First-principles data

formula & system & functional & remark & result \\
\hline
OH-covered m-HfO2(-111) (terminal hydroxyls: 2.3 nm⁻², bridging hydroxyls: 2.3 nm⁻²) & reaction MoO2Cl2 → MoO2Cl* + Cl* at a full inhibitor layer of (dimethylamino)trimethylsilane (bound by SiMe3(NMe2) + H* → SiC3H9* + C2H7N; 3.1 per nm²), in-plane cell area 1.31 nm², pressure of the gas 10 Pa & transition-state theory on HSE06-D3(BJ)//r²SCAN+rVV10 & not checked against measurements; from a constrained structure, not a true saddle; the top may be a constrained point on the way into the layer; the top of the way in, as none of the reaction's own was located; with estimated vibrations & Arrhenius activation energy of the reaction from the adsorbed state (400 °C) 0.70 eV; log10 of the rate constant of the reaction from the adsorbed state in s⁻¹ (400 °C) 5.9; log10 of the forward rate per site in s⁻¹, ignoring the reverse reaction (400 °C) -3.6 \\
amorphous SiO2 with a methylated surface, used as a model of SiOCH, having 2.8 Si-CH3 and 1.4 OH per square nanometer & inhibitor layer of phenylphosphonic acid (bound by PhPO3H2 + OH* → PC6H6O3* + H2O), 1.45 nm² surface unit cell & optB88-vdW//r²SCAN+rVV10 & r2SCAN+rVV10 missed its lab check on layers' densities and losses; another form might fill its gaps; one patch of a glass that a learned potential made; the slab may have a lower form & reaction energy per added molecule (from 0 to 0.7 per nm²) -0.62 eV \\
amorphous MoO3 surface bearing 4.1 OH groups per square nanometer, a model of the native oxide on Mo metal & reaction O-H* + HfCl4 → O-HfCl3* + HCl at a full inhibitor layer of ethanol (bound by EtOH + OH* → C2H5O* + H2O; 3.4 per nm²), in-plane cell area 1.46 nm², pressure of the gas 10 Pa & transition-state theory on rev-vdW-DF2//r²SCAN+rVV10 & not checked against measurements; from a constrained structure, not a true saddle; one patch of a glass that a learned potential made; with estimated vibrations & log10 of the rate constant of the reaction from the adsorbed state in s⁻¹ (250 °C) 3.7 \\
Si(110), with one H on each top Si atom versus amorphous SiO2 with 4.1 OH per nm² & initial uptake of GeCl4 with no inhibitor, precursor at 10 Pa & transition-state theory on optB88-vdW//r²SCAN+rVV10 (no better than guessing on published processes) & r2SCAN+rVV10 missed its lab check on sticking probabilities; first steps on ideal surfaces, not a film's selectivity; one patch of a glass that a learned potential made; the limits are for a further step that takes 1 s or no time; the reference surface relaxed to a lower form; the slab has a lower form; this approach missed its lab check on selectivity; uptake on SiO2 may be too high & lower limit of log10 of the uptake rate on H-terminated Si(110) over that on SiO2 (400 °C) -10.5; lower limit of log10 of the uptake rate on H-terminated Si(110) over that on SiO2 (500 °C) -9.1; lower limit of log10 of the uptake rate on H-terminated Si(110) over that on SiO2 (600 °C) -7.9; upper limit of log10 of the uptake rate on H-terminated Si(110) over that on SiO2 (400 °C) -6.3; upper limit of log10 of the uptake rate on H-terminated Si(110) over that on SiO2 (500 °C) -5.4; upper limit of log10 of the uptake rate on H-terminated Si(110) over that on SiO2 (600 °C) -4.7 \\
clean (100) surface of copper & Mo(CO)6 adsorbed, 1.01 nm² surface unit cell & rev-vdW-DF2//r²SCAN+rVV10 & this method missed its lab check on desorption & molecular adsorption energy (negative if bound) -0.28 eV \\
bare W2N(001) isostructural with tetragonal β-Mo2N & reaction Ru(tmm)(CO)3 → C7H5O3Ru* + H* (by C-H scission, on the surface's metal atoms; Ru(tmm)(CO)3 = tricarbonyl(trimethylenemethane)ruthenium), 1.46 nm² surface unit cell & r²SCAN+rVV10 & the slab has a lower form & Bader charge of the reacting C atom at the transition state -0.46 e; Bader charge of the reacting H atom at the transition state -0.20 e \\
model Ru native oxide: disordered RuO2 overlayer on Ru(0001), 3.8 OH per nm² & reaction Ru(chd)(CO)3 → RuC9H8O3* (in which its C bonds to the surface's O; Ru(chd)(CO)3 = tricarbonyl(1,3-cyclohexadiene)ruthenium), 1.57 nm² surface unit cell & RPBE//r²SCAN+rVV10 & r2SCAN+rVV10 missed its lab check on barriers; a lower, reacted state exists; its electronic state is in doubt; one patch of a glass that a learned potential made & activation barrier (from the adsorbed state) 0.45 eV \\
uncovered TiN(100) compared with amorphous SiO2 having an OH density of 4.1 nm⁻² & initial uptake of TiBr4 with no inhibitor, under 10 Pa of precursor & transition-state theory on optB88-vdW//r²SCAN+rVV10 (no better than guessing on published processes) & r2SCAN+rVV10 missed its lab check on sticking probabilities; first steps on ideal surfaces, not a film's selectivity; one patch of a glass that a learned potential made; the reference surface relaxed to a lower form; the slab has a lower form; this approach missed its lab check on selectivity; uptake on SiO2 is rough; uptake on TiN(100) may be too high & log10 of the uptake rate on TiN(100) over that on SiO2 (250 °C) 2.7; log10 of the uptake rate on TiN(100) over that on SiO2 (400 °C) 3.1; log10 of the uptake rate on TiN(100) over that on SiO2 (550 °C) 3.4 \\
clean TiN(100) & reaction [C7H8N]* + MoO2Cl2 → Cl* + [C7H8N]MoO2Cl at a full inhibitor layer of p-toluidine (bound by toluidine → C7H8N* + ½ H2; 5.6 per nm²), less one molecule per cell,, in-plane cell area 1.78 nm², pressure of the gas 10 Pa & transition-state theory on optB88-vdW//r²SCAN+rVV10 & not checked against measurements; from a constrained structure, not a true saddle; the top may be a constrained point on the way into the layer; with estimated vibrations & log10 of the rate constant of the reaction from the adsorbed state in s⁻¹ (400 °C) -4.3 \\
clean (110) surface of tungsten & MoOF4 adsorbed on a full inhibitor layer of bis(dimethylamino)dimethylsilane (bound by SiMe2(NMe2)2 → SiC4H12N* + C2H6N*; 1.3 per nm²), 1.48 nm² surface unit cell & transition-state theory on rev-vdW-DF2//r²SCAN+rVV10 & not checked against measurements; with estimated vibrations & log10 of the rate constant of molecular desorption in s⁻¹ (400 °C) 9.7; log10 of the rate constant of molecular desorption in s⁻¹ (550 °C) 11.3 \\
dimerized (100) face of Si0.5Ge0.5 (2×1 reconstruction, every dimer atom singly H-terminated) & reaction GeCl4 → GeCl3* + Cl* (opening one of the surface's Si-Ge bonds), 1.22 nm² surface unit cell & optB88-vdW//r²SCAN+rVV10 & r2SCAN+rVV10 missed its lab check on barriers; a lower path may exist; one random arrangement of the alloy; other bonds change too & activation barrier (from the adsorbed state) 1.19 eV; transition-state energy (relative to the separated reactants) 0.73 eV \\
clean (110) surface of molybdenum & reaction Si(OH)(OtBu)3 → Si(OtBu)3* + OH* (Si(OH)(OtBu)3 = tris(tert-butoxy)(hydroxy)silane) at a full inhibitor layer of aniline (bound by aniline → C6H6N* + ½ H2; 2.6 per nm²), 1.54 nm² surface unit cell & r²SCAN+rVV10 & an unconfirmed saddle; the inhibitors move aside, over an unknown barrier & Bader charge of the reacting Si atom at the transition state 2.92 e; Bader charge of the reacting O atom at the transition state -1.24 e \\
Si(100)-(2×1), with one NH2 and one H on each dimer, and every NH2 on the same side of the row & methoxo(methyl)bis(methylcyclopentadienyl)hafnium adsorbed, 1.18 nm² cell, gas at 10 Pa & transition-state theory on optB88-vdW//r²SCAN+rVV10 & not checked against measurements; crowded by its periodic images & log10 of the equilibrium fractional coverage by the intact molecule, ignoring reactions (250 °C) -6.7 \\
Ru(0001)-(1×1)-H with H in fcc sites & reaction Hf(MeCp)2Me(OMe) → C14H19HfO* + H* (by C-H scission; Hf(MeCp)2Me(OMe) = methoxo(methyl)bis(methylcyclopentadienyl)hafnium), 1.01 nm² surface unit cell & r²SCAN+rVV10 & this method missed its lab check on barriers & transition-state energy (relative to the separated reactants) 0.70 eV \\
hydroxylated monoclinic ZrO2(-111), with 4.5 bridging OH per nm² & reaction O-H* + Ru(C6H6)(chd) → O-Ru(C6H6)(chd·H)* (Ru(C6H6)(chd) = (benzene)(1,3-cyclohexadiene)ruthenium), 1.33 nm² cell & HSE06-D3(BJ)//r²SCAN+rVV10 & not checked against measurements & reaction energy (from the separated reactants to the adsorbed products) -0.12 eV \\
clean (111) surface of rhodium & reaction MoO2Cl2 → MoO2Cl* + Cl* at a full inhibitor layer of butanethiol (bound by BuSH → C4H9S* + ½ H2; 7.0 per nm²), in-plane cell area 0.99 nm², pressure of the gas 10 Pa & transition-state theory on rev-vdW-DF2//r²SCAN+rVV10 & not checked against measurements; an inhibitor lifts off the surface, over an unknown barrier; an unconfirmed saddle; includes a rearrangement of the surface; its electronic state is in doubt; r2SCAN+rVV10's magnetism here may be an artefact; the inhibitors move aside, over an unknown barrier; with estimated vibrations & Arrhenius activation energy of the reaction from the adsorbed state (400 °C) 1.58 eV; log10 of the rate constant of the reaction from the adsorbed state in s⁻¹ (400 °C) 0.7; log10 of the forward rate per site in s⁻¹, ignoring the reverse reaction (400 °C) -9.5 \\
amorphous TiO2 with 4.1 OH nm⁻² after the reaction O-H* + MoOCl4 → O-MoOCl3* + HCl & reaction MoOCl3* + H2 → MoHCl3(OH)*, 1.46 nm² surface unit cell & r²SCAN+rVV10 & one patch of a glass that a learned potential made & Bader charge of the reacting Mo atom at the transition state 2.47 e; Bader charge of the reacting O atom at the transition state -0.95 e \\
OH-terminated amorphous Ta2O5 (4.7 OH nm⁻²) & reaction O-H* + MoCp2H2 → O-MoH2(C5H5)* + CpH (MoCp2H2 = bis(cyclopentadienyl)dihydridomolybdenum), in-plane cell area 1.27 nm², pressure of the gas 10 Pa & transition-state theory on HSE06-D3(BJ)//r²SCAN+rVV10 & r2SCAN+rVV10 missed its lab check on sticking probabilities; one patch of a glass that a learned potential made; the slab has a lower form; with estimated vibrations & log10 of the rate constant of the reaction from the adsorbed state in s⁻¹ (250 °C) -9.8 \\
wurtzite CoO(0001) with 5.7 bridging OH per nm² (a model of native cobalt oxide) & reaction O-H* + MoO2Cl2 → O-MoO2Cl* + HCl at a full inhibitor layer of 3-hexyne (bound by hexyne + H* → C6H11*; 2.8 per nm²), 1.40 nm² surface unit cell & r²SCAN+rVV10 & not checked against measurements; a higher saddle may lie on the way; an unconfirmed saddle & transition-state energy (relative to the separated reactants) 0.65 eV; activation barrier (from the adsorbed state) 1.14 eV; shift of the transition-state energy by the inhibitor (inhibited less uninhibited surface, each at its best site) 2.29 eV \\
hydroxylated hexagonal La2O3(0001), with 10.0 OH per nm² & reaction Ru(tmm)(CO)3 → RuC7H6O3* (in which the surface's O-H bond parts; Ru(tmm)(CO)3 = tricarbonyl(trimethylenemethane)ruthenium), 1.20 nm² cell, gas at 10 Pa & transition-state theory on rev-vdW-DF2//r²SCAN+rVV10 & this method missed its lab check on sticking probabilities; the slab has a lower form; the surface has many forms, and lower ones may exist & log10 of the reverse rate constant in s⁻¹ (250 °C) 3.9 \\
amorphous Si3N4 film surface with NH2 and NH site densities of 4.3 and 4.3 nm⁻², respectively & reaction Ru(tmm)(CO)3 → Ru(tmm)(CO)2* + CO (Ru(tmm)(CO)3 = tricarbonyl(trimethylenemethane)ruthenium) at a full inhibitor layer of phenol (bound by phenol → C6H5O* + H*; 1.7 per nm²), less one molecule per cell,, 1.16 nm² surface unit cell & HSE06-D3(BJ)//r²SCAN+rVV10 & not checked against measurements; its edge-sharing tetrahedra may be unusually reactive; one patch of a glass that a learned potential made; the slab has a lower form & reaction energy (from the separated reactants to the adsorbed products) -0.01 eV; reaction energy (from the separated reactants to the separated products) 0.23 eV \\
amorphous Al2O3 with 7.2 OH per nm² & reaction O-H* + MoO2(acac)2 → O-MoO2(acac)* + Hacac (MoO2(acac)2 = bis(acetylacetonato)dioxomolybdenum) at a full inhibitor layer of bis(dimethylamino)dimethylsilane (bound by SiMe2(NMe2)2 + H* → SiC4H12N* + C2H7N; 1.8 per nm²), 1.11 nm² cell & optB88-vdW//r²SCAN+rVV10 & not checked against measurements; a higher saddle may lie on the way; an unconfirmed saddle; one patch of a glass that a learned potential made; the slab has a lower form & transition-state energy (relative to the separated reactants) -0.23 eV \\
Cu2O(100) slab with 5.6 bridge-bonded OH per nm² (native Cu oxide model) & reaction Ru(cymene)(chd) → C16H21Ru* + H* (by C-H scission, and then H2O leaves to the gas, taking the surface's OH with it; Ru(cymene)(chd) = (1,3-cyclohexadiene)(p-cymene)ruthenium), in-plane cell area 1.43 nm², pressure of the gas 10 Pa & transition-state theory on optB88-vdW//r²SCAN+rVV10 & r2SCAN+rVV10 missed its lab check on sticking probabilities; a lower path may exist & log10 of the reverse rate constant in s⁻¹ (250 °C) 12.1; log10 of the reaction probability per collision (250 °C) -7.9 \\
bare TaN(100) (cubic, distorted) & (2,4-dimethylpentadienyl)(ethylcyclopentadienyl)ruthenium adsorbed, in-plane cell area 1.54 nm², pressure of the gas 10 Pa & transition-state theory on optB88-vdW//r²SCAN+rVV10 & not checked against measurements; crowded by its periodic images; its electronic state is in doubt; the adsorbed molecule has a nearly broken bond; the ideal slab's distortion is peculiar to this cell & log10 of the equilibrium fractional coverage by the intact molecule, ignoring reactions (250 °C) 0.0 \\
clean (111) surface of platinum & reaction Ru(tmm)(CO)3 → Ru(tmm)(CO)2* + CO* (Ru(tmm)(CO)3 = tricarbonyl(trimethylenemethane)ruthenium) at a full inhibitor layer of pyridine (bound by pyridine → C5H4N* + ½ H2; 4.2 per nm²), in-plane cell area 1.67 nm², pressure of the gas 10 Pa & transition-state theory on optB88-vdW//r²SCAN+rVV10 & not checked against measurements; an unconfirmed saddle; with estimated vibrations & log10 of the rate constant of the reaction from the adsorbed state in s⁻¹ (250 °C) -5.4 \\